Computed values

Crystal & System & Method & Remark & Result \\
\hline
Mo(110) with a (2×1) overlayer of 0.5 ML O in threefold hollow sites & reaction Hf(NEtMe)4 → C12H31HfN4* + H* (by C-H scission, on the surface's metal atoms; Hf(NEtMe)4 = tetrakis(ethylmethylamido)hafnium), surface cell area 1.12 nm², p = 10 Pa & transition-state theory on optB88-vdW//r²SCAN+rVV10 & r2SCAN+rVV10 missed its lab check on sticking probabilities; crowded by its periodic images; other bonds change too; with estimated vibrations & k_B T² d ln k/dT for the reaction from the adsorbed state at 250 °C 0.23 eV; base-10 logarithm of the unimolecular rate constant from the adsorbed state in s⁻¹ at 250 °C 11.5; log10(k_rev/s⁻¹) at 250 °C 11.2; log10 of the reaction probability at 250 °C 0.0 \\
Pt(111) (clean surface) & reaction MoO2Cl2 → MoO2Cl* + Cl* at a full inhibitor layer of trimethoxy(propyl)silane (bound by Si(nPr)(OMe)3 → SiC6H15O3* + ½ H2; 1.8 per nm²), surface cell area 1.67 nm², p = 10 Pa & transition-state theory on rev-vdW-DF2//r²SCAN+rVV10 & not checked against measurements; from a constrained structure, not a true saddle; the top may be a constrained point on the way into the layer; with estimated vibrations & k_B T² d ln k/dT for the reaction from the adsorbed state at 400 °C 0.23 eV; log10 of the gross forward rate per site in s⁻¹ at 400 °C, not corrected for the reverse reaction 0.8 \\
silicon (100)-(2×1) surface in which every dimer carries one NH2 group and one hydrogen atom (NH2 always on the same side of the row) & reaction [C4H9S]* + HfCl4 → Cl* + [C4H9S]HfCl3 at a full inhibitor layer of butanethiol (bound by BuSH + NH2* → C4H9S* + NH3; 3.4 per nm²), less one molecule per cell,, surface cell area 1.18 nm², p = 10 Pa & transition-state theory on rev-vdW-DF2//r²SCAN+rVV10 & not checked against measurements; an unconfirmed saddle; with estimated vibrations & k_B T² d ln k/dT for the reaction from the adsorbed state at 250 °C 1.28 eV; base-10 logarithm of the unimolecular rate constant from the adsorbed state in s⁻¹ at 250 °C 0.8; log10(k_rev/s⁻¹) at 250 °C 7.8; log10 of the reaction probability at 250 °C -5.4 \\
OH-covered m-HfO2(-111) (terminal hydroxyls: 2.3 nm⁻², bridging hydroxyls: 2.3 nm⁻²) & reaction Ru(dmbd)(CO)3 → RuC9H10O3* (in which the surface's O-H bond parts; Ru(dmbd)(CO)3 = tricarbonyl(2,3-dimethylbutadiene)ruthenium), surface cell area 1.31 nm², p = 10 Pa & transition-state theory on r²SCAN+rVV10 & this method missed its lab check on sticking probabilities & k_B T² d ln k/dT for the reaction from the adsorbed state at 250 °C 0.74 eV; log10 of the pre-exponential factor for the reaction from the adsorbed state in s⁻¹ at 250 °C 11.8; base-10 logarithm of the unimolecular rate constant from the adsorbed state in s⁻¹ at 250 °C 4.7; log10(k_rev/s⁻¹) at 250 °C 6.3; log10 of the gross forward rate per site in s⁻¹ at 250 °C, not corrected for the reverse reaction -0.2 \\
hydroxylated w-ZnO(0001) with 5.6 bridging OH nm⁻² & reaction [C6H6N]* + Ru(EtCp)2 → EtCp* + [C6H6N]Ru(EtCp) (Ru(EtCp)2 = bis(ethylcyclopentadienyl)ruthenium) at a full inhibitor layer of aniline (bound by aniline + OH* → C6H6N* + H2O; 4.9 per nm²), surface cell area 1.44 nm², p = 10 Pa & transition-state theory on HSE06-D3(BJ)//r²SCAN+rVV10 & not checked against measurements; a surface atom is drawn up, over an unknown barrier; from a constrained structure, not a true saddle; the polar slab has an unscreened field; with estimated vibrations & k_B T² d ln k/dT for the reaction from the adsorbed state at 250 °C 6.17 eV; base-10 logarithm of the unimolecular rate constant from the adsorbed state in s⁻¹ at 250 °C -45.8; log10 of the reaction probability at 250 °C -57.4 \\
W(110) (clean surface) & reaction Hf(NMe2)4 → C8H23HfN4* + H* (by C-H scission; Hf(NMe2)4 = tetrakis(dimethylamido)hafnium) at a full inhibitor layer of (dimethylamino)dimethyl(octyl)silane (bound by SiMe2(nOct)(NMe2) → SiC11H26N* + CH3*; 1.3 per nm²), surface cell area 1.48 nm², p = 10 Pa & transition-state theory on optB88-vdW//r²SCAN+rVV10 & not checked against measurements; its electronic state is in doubt; with estimated vibrations & k_B T² d ln k/dT for the reaction from the adsorbed state at 250 °C 0.95 eV; base-10 logarithm of the unimolecular rate constant from the adsorbed state in s⁻¹ at 250 °C -0.6; log10(k_rev/s⁻¹) at 250 °C 6.8 \\
wurtzite CoO(0001) with 5.7 bridging OH per nm² (a model of cobalt's native oxide) & reaction C4H9O3P* + H* + H2O → BuPO3H2 + OH* at a full inhibitor layer of butylphosphonic acid (bound by BuPO3H2 → PC4H10O3* + H*; 2.8 per nm²), 1.40 nm² cell, gas at 10 Pa & transition-state theory on r²SCAN+rVV10 & this method missed its lab check on layers' densities and losses; a higher saddle may lie on the way; an unconfirmed saddle; includes a rearrangement of the surface; with estimated vibrations & k_B T² d ln k/dT for the reaction from the adsorbed state at 250 °C 1.22 eV; log10 of the pre-exponential factor for the reaction from the adsorbed state in s⁻¹ at 250 °C 15.4; base-10 logarithm of the unimolecular rate constant from the adsorbed state in s⁻¹ at 250 °C 3.6 \\
a-SiO2 slab with 4.1 surface OH per nm² & reaction [C8H17O3P]H* + HfCl4 → [C8H17O3P]HfCl3* + HCl at a full inhibitor layer of octylphosphonic acid (bound by OctPO3H2 + OH* → PC8H18O3* + H2O; 4.1 per nm²), less one molecule per cell,, surface cell area 1.45 nm², p = 10 Pa & transition-state theory on r²SCAN+rVV10 & not checked against measurements; a higher saddle may lie on the way; from a constrained structure, not a true saddle; one patch of a glass that a learned potential made; the products lie above the transition state; the reference layer relaxed to a lower form; the slab has a lower form; with estimated vibrations & k_B T² d ln k/dT for the reaction from the adsorbed state at 250 °C 0.27 eV; log10 of the pre-exponential factor for the reaction from the adsorbed state in s⁻¹ at 250 °C 12.3; base-10 logarithm of the unimolecular rate constant from the adsorbed state in s⁻¹ at 250 °C 9.8; log10 of the reaction probability at 250 °C -1.5 \\
distorted cubic TaN(100), bare & reaction RuCpEt(CO)2 → Ru(C5H5)(CO)2* + Et* (RuCpEt(CO)2 = dicarbonyl(cyclopentadienyl)(ethyl)ruthenium), surface cell area 1.54 nm², p = 10 Pa & transition-state theory on r²SCAN+rVV10 & this method missed its lab check on sticking probabilities; a structure isn't fully relaxed; the ideal slab's distortion is peculiar to this cell & k_B T² d ln k/dT for the reaction from the adsorbed state at 250 °C 0.56 eV; log10 of the pre-exponential factor for the reaction from the adsorbed state in s⁻¹ at 250 °C 13.2; base-10 logarithm of the unimolecular rate constant from the adsorbed state in s⁻¹ at 250 °C 7.8; log10(k_rev/s⁻¹) at 250 °C -4.2; log10 of the reaction probability at 250 °C 0.0 \\
pristine TiN(100) & reaction C2H2N3* + H2 → triazole + H* at a full inhibitor layer of 1,2,4-triazole (bound by triazole → C2H2N3* + ½ H2; 5.6 per nm²), surface cell area 1.78 nm², p = 10 Pa & transition-state theory on rev-vdW-DF2//r²SCAN+rVV10 & r2SCAN+rVV10 missed its lab check on layers' densities and losses; a higher saddle may lie on the way; the top comes before the co-reactant splits & k_B T² d ln k/dT for the reaction from the adsorbed state at 250 °C 1.22 eV; base-10 logarithm of the unimolecular rate constant from the adsorbed state in s⁻¹ at 250 °C -0.4; log10(k_rev/s⁻¹) at 250 °C 10.9; log10 of the reaction probability at 250 °C -15.3 \\
a-WO3 with 4.1 OH/nm² (W native oxide model) & reaction O-H* + MoO2Cl2 → O-MoO2Cl* + HCl at a full inhibitor layer of trimethoxy(propyl)silane (bound by Si(nPr)(OMe)3 + H* → SiC5H13O2* + CH4O; 2.0 per nm²), less one molecule per cell,, surface cell area 1.46 nm², p = 10 Pa & transition-state theory on rev-vdW-DF2//r²SCAN+rVV10 & not checked against measurements; from a constrained structure, not a true saddle; one patch of a glass that a learned potential made; with estimated vibrations & k_B T² d ln k/dT for the reaction from the adsorbed state at 400 °C 0.43 eV; base-10 logarithm of the unimolecular rate constant from the adsorbed state in s⁻¹ at 400 °C 10.0; log10(k_rev/s⁻¹) at 400 °C 11.8; log10 of the reaction probability at 400 °C -2.7 \\
Cu(111) (clean surface) & reaction Ru(tmm)(CO)3 → Ru(tmm)(CO)2* + CO* (Ru(tmm)(CO)3 = tricarbonyl(trimethylenemethane)ruthenium) at a full inhibitor layer of 1,3-diisopropylimidazol-2-ylidene (bound by IiPr → IiPr*; 1.3 per nm²), less one molecule per cell,, surface cell area 1.48 nm², p = 10 Pa & transition-state theory on r²SCAN+rVV10 & not checked against measurements; with estimated vibrations & k_B T² d ln k/dT for the reaction from the adsorbed state at 250 °C 0.45 eV; log10 of the pre-exponential factor for the reaction from the adsorbed state in s⁻¹ at 250 °C 13.1; base-10 logarithm of the unimolecular rate constant from the adsorbed state in s⁻¹ at 250 °C 8.8; log10(k_rev/s⁻¹) at 250 °C 2.2; log10 of the gross forward rate per site in s⁻¹ at 250 °C, not corrected for the reverse reaction 4.2 \\
Co(0001) (clean surface) & reaction Ru(cymene)(chd) → Ru(cymene)* + chd* (Ru(cymene)(chd) = (1,3-cyclohexadiene)(p-cymene)ruthenium), surface cell area 1.47 nm², p = 10 Pa & transition-state theory on optB88-vdW//r²SCAN+rVV10 & r2SCAN+rVV10 missed its lab check on sticking probabilities; a lower, reacted state exists & k_B T² d ln k/dT for the reaction from the adsorbed state at 250 °C 0.86 eV; base-10 logarithm of the unimolecular rate constant from the adsorbed state in s⁻¹ at 250 °C 5.5; log10(k_rev/s⁻¹) at 250 °C -9.9; log10 of the reaction probability at 250 °C -1.5 \\
disordered RuO2 adlayer on Ru(0001) with surface OH coverage of 3.8 per nm² (model of native RuOx on Ru) & reaction Ru(EtCp)2 → C14H17Ru* + H* (by C-H scission, and then H2O leaves to the gas; Ru(EtCp)2 = bis(ethylcyclopentadienyl)ruthenium) at a full inhibitor layer of pyridine (bound by pyridine → pyridine*; 1.9 per nm²), less one molecule per cell,, surface cell area 1.57 nm², p = 10 Pa & transition-state theory on r²SCAN+rVV10 & not checked against measurements; a higher saddle may lie on the way; an unconfirmed saddle; one patch of a glass that a learned potential made; with estimated vibrations & k_B T² d ln k/dT for the reaction from the adsorbed state at 250 °C 1.09 eV; log10 of the pre-exponential factor for the reaction from the adsorbed state in s⁻¹ at 250 °C 13.5; base-10 logarithm of the unimolecular rate constant from the adsorbed state in s⁻¹ at 250 °C 3.1; log10(k_rev/s⁻¹) at 250 °C 7.9; log10 of the reaction probability at 250 °C -6.6 \\
Ru(0001) (clean surface) & reaction HfCl4 → HfCl4* (between the inhibitors) at a full inhibitor layer of ethanol (bound by EtOH → C2H5O* + ½ H2; 5.7 per nm²), surface cell area 1.57 nm², p = 10 Pa & transition-state theory on optB88-vdW//r²SCAN+rVV10 & not checked against measurements; from a constrained structure, not a true saddle; the inhibitors move aside, over an unknown barrier; the top may be a constrained point on the way into the layer; with estimated vibrations & k_B T² d ln k/dT for the reaction from the adsorbed state at 250 °C 0.29 eV; base-10 logarithm of the unimolecular rate constant from the adsorbed state in s⁻¹ at 250 °C 9.2 \\
AlN(0001), with NH2 on three in four of the top Al atoms and NH3 on the rest, carrying the product of Ru(chd)(CO)3 → Ru(chd)(CO)2* + CO & reaction Ru(chd)(CO)2* + H2 → Ru(chd)(CO)2(H2) (which leaves the surface), surface cell area 1.00 nm², p = 10 Pa & transition-state theory on optB88-vdW//r²SCAN+rVV10 & not checked against measurements; a barrierless path may exist; the polar slab has an unscreened field; the surface rearranged as it relaxed & k_B T² d ln k/dT for the reaction from the adsorbed state at 250 °C 0.45 eV; base-10 logarithm of the unimolecular rate constant from the adsorbed state in s⁻¹ at 250 °C 11.1; log10(k_rev/s⁻¹) at 250 °C 12.0; log10 of the reaction probability at 250 °C -1.9 \\
amorphous MoO3 with 4.1 × 10¹⁴ OH/cm² (model of Mo native oxide) & reaction O-H* + Hf(MeCp)2Me2 → O-Hf(MeCp)2Me* + CH4 (Hf(MeCp)2Me2 = dimethylbis(methylcyclopentadienyl)hafnium), surface cell area 1.46 nm², p = 10 Pa & transition-state theory on rev-vdW-DF2//r²SCAN+rVV10 & this method missed its lab check on sticking probabilities; from a constrained structure, not a true saddle; one patch of a glass that a learned potential made; with estimated vibrations & k_B T² d ln k/dT for the reaction from the adsorbed state at 250 °C 0.34 eV; base-10 logarithm of the unimolecular rate constant from the adsorbed state in s⁻¹ at 250 °C 8.7; log10 of the reaction probability at 250 °C -2.2 \\
Ge(100)-(2×1):H with one H per dimer atom & reaction Mo(CO)6 → Mo(CO)5* + CO, surface cell area 1.28 nm², p = 10 Pa & transition-state theory on ωB97M-V//r²SCAN+rVV10 & r2SCAN+rVV10 missed its lab check on sticking probabilities & k_B T² d ln k/dT for the reaction from the adsorbed state at 250 °C 1.29 eV; base-10 logarithm of the unimolecular rate constant from the adsorbed state in s⁻¹ at 250 °C 1.2; log10(k_rev/s⁻¹) at 250 °C 5.6; log10 of the reaction probability at 250 °C -11.3 \\
amorphous Al2O3 with 7.2 F per nm² & reaction [C6H6N]H* + Ru(EtCp)2 → [C6H6N]Ru(EtCp)* + EtCpH (Ru(EtCp)2 = bis(ethylcyclopentadienyl)ruthenium) at a full inhibitor layer of aniline (bound by aniline → aniline*; 0.9 per nm²), 1.11 nm² cell, gas at 10 Pa & transition-state theory on ωB97M-V//r²SCAN+rVV10 & not checked against measurements; an unconfirmed saddle; one patch of a glass that a learned potential made; the slab has a lower form; with estimated vibrations & k_B T² d ln k/dT for the reaction from the adsorbed state at 250 °C 2.30 eV; base-10 logarithm of the unimolecular rate constant from the adsorbed state in s⁻¹ at 250 °C -8.6; log10(k_rev/s⁻¹) at 250 °C 7.4; log10 of the reaction probability at 250 °C -18.5 \\
a-Ta2O5 slab with 4.7 surface OH per nm² & reaction O-H* + MoCl5 → O-MoCl4* + HCl at a full inhibitor layer of ethanol (bound by EtOH + OH* → C2H5O* + H2O; 4.7 per nm²), less one molecule per cell,, surface cell area 1.27 nm², p = 10 Pa & transition-state theory on rev-vdW-DF2//r²SCAN+rVV10 & not checked against measurements; a surface atom is drawn up, over an unknown barrier; from a constrained structure, not a true saddle; one patch of a glass that a learned potential made; the inhibitors move aside, over an unknown barrier; the slab has a lower form; the top may be a constrained point on the way into the layer; with estimated vibrations & k_B T² d ln k/dT for the reaction from the adsorbed state at 400 °C 0.96 eV; log10(k_rev/s⁻¹) at 400 °C 5.6; log10 of the reaction probability at 400 °C -3.7 \\